A S dopant on a N site in h-BN (P6_3/mmc) was studied in r2SCAN+rVV10 with HSE06 band edges (remark: such peaks were too low in GaN; this method missed its lab check on levels), where its E_em (radiative h⁺ capture, initial charge 0) equals 3.29 eV. An O–C defect pair (O_i–C_i) in c-Si (charge +1, Cs symmetry, local vibrational mode: the 3rd highest of 4) was studied in RPBE at r2SCAN's lattice, where its ω_harm (64-site cell, 1 k-point) equals 709 cm-1. An O atom (bonded to 1 In, 1 Ga and 1 Zn; 3.40 Å from the defect) at an O vacancy (charge 0; the missing O was bonded to 2 In, 1 Ga and 1 Zn; nearest metals Ga at 1.4 Å, Zn at 1.6 Å, In at 2.5 Å, In at 2.9 Å and Ga at 3.1 Å) in amorphous InGaZnO4 of low density (5.53 g/cm³) was studied in HSE06 on r2SCAN geometries (remark: such values missed their lab check; a learned potential made the glass), where its ¹⁷O quadrupolar coupling constant C_Q equals 6.01 MHz. Ti on In's site next to interstitial O in bixbyite In2O3 (Ia-3) (charge 0, spin 1/2, on the In site with 6 O at a mean 2.19 Å, about C1 symmetry, nucleus: In with 6 O at 2.12 to 2.27 Å, 2.64 Å from the atom with the most spin) was studied in r2SCAN on HSE06 geometries (remark: this charge is never the stable one; the isotropic part lacks core polarization), where its indium-115 isotropic HFC constant equals -65.4 MHz and its b(¹¹⁵In) (A∥ = a + 2b) equals 1.65 MHz. Within scalar-relativistic r2SCAN, an isolated system of one neutral indium atom and one neutral thallium atom (spin treatment: unrestricted, state: lowest found) is found to have a N_α − N_β at R = 1.5 Å of 2, a N_α − N_β at R = 1.6 Å of 2, a N_α − N_β at R = 1.8 Å of 2, a N_α − N_β at R = 2 Å of 2, a N_α − N_β at R = 2.2 Å of 2 and a N_α − N_β at R = 2.4 Å of 2. the gas-phase reaction SrCp2 + HF → SrCpF + CpH was studied in r2SCAN-D4//PBE0-D3(BJ) (remark: not checked against measurements; the saddle lies below the separated products; the reactants first form a complex; the barrier from the reactants' complex may be much higher), where its single-step enthalpy barrier at 298 K from separated reactants equals -59.1 kJ mol⁻¹. vacancy-compensated Al-doped Hf0.5Zr0.5O2 (monoclinic, P21/c) with 6.25% Al on cation sites and 1.56% vacancies on O sites (epitaxially strained to the (111) plane of the polar phase at +3% biaxial strain, in its own lowest-energy orientation, single Hf15Zr15Al2O63 SQS) was studied in r2SCAN+rVV10, where its effective coordination of O atoms equals 3.3 and its average length of bonds to O equals 2.112 Å. Within ωB97M-V/SMD//B3LYP-D4, the first intermediate in the aqueous cleavage of the Si-O bond of Si(NH2)2(OH)-OSiH3 (a cluster model of silicon oxynitride) by water (3 further explicit waters, in pure water, associative path; at this point: adduct) is found to have a WBI of the Si–O bond to the leaving group of 0.58, a q_IAO(central Si) of 1.81 e and a charge of the departing O atom in the intrinsic atomic orbital basis of -1.03 e. Within r2SCAN+rVV10, a free-standing (001) film of 6 cation layers cut from tetragonal (P42/nmc) HfO2 (indexed on a 3.6 × 3.6 × 5.2 Å cell, with 1 NH3 taken up on each face per 25 Å² cell) (remark: not checked against measurements; the film left that phase as it relaxed, and what it became depends on the search) is found to have a deviation of the cation interplanar spacing d_1,2 from its bulk value (planes indexed from the surface, averaged over the two film surfaces) of 2.2 %, a deviation of the cation interplanar spacing d_2,3 from its bulk value (planes indexed from the surface, averaged over the two film surfaces) of 2.8 % and a deviation of the cation interplanar spacing d_3,4 from its bulk value (planes indexed from the surface, averaged over the two film surfaces) of 2.8 %. A Pb dopant on an Al site in α-Al2O3 (R-3c) (defects of charge +1 at 1×10²⁰ cm⁻³, no scattering by free electrons or holes, mean over crystal directions) was studied in r2SCAN + T-matrix and Boltzmann transport (remark: this method missed its lab check on dopants that give free carriers; the defect's scattering is probably a little low; may not be converged in the phonon mesh), where its phonon thermal conductivity at 300 K with defect-induced force-constant changes but no mass difference equals 34.2 W/m-K. Within r2SCAN on r2SCAN+rVV10 geometries, a free-standing ZrO2 slab (parent phase: polar orthorhombic Pca21, orientation: (100), cation layers: 6) (clean slab at +1.5% equibiaxial strain, polar axis along [001]) (remark: not checked against measurements; it may have no barrier to the lower form; only metastable) is found to have a surface energy γ (mean of both faces, relative to the equally strained crystal) of 1.49 J/m^2, an E − E_bulk(monoclinic P21/c, unstrained) of 475.1 meV per cation and an absolute electrostatic potential energy difference between the vacuum regions on either side of the slab of 0.00 eV. Within RPBE ΔSCF on r2SCAN+rVV10 geometries, an N atom (bonded to H and 2 Si) of intact adsorbed SiMe3(NHSiMe3) on O-precovered Ru(0001) (0.25 ML, hcp sites, 2×2) (surface concentration Γ = 0.99 nm⁻²) (remark: not checked against measurements) is found to have a core-level N 1s binding-energy shift (relative to N bonded to H and 2 Si in gaseous SiMe3(NHSiMe3), after adding the adsorbate-free surface's work function) of -0.46 eV.